Calculated properties

Q: What does GGA-PBEsol give for Cu2Ag5 in I4/mmm, tetragonal?
A: The E_f is 0.04 eV/atom.